Calculated properties

According to r2SCAN, CaPtGaSn in Amm2 has a Fermi-level DOS including spin-orbit effects of 0.29 per eV per atom.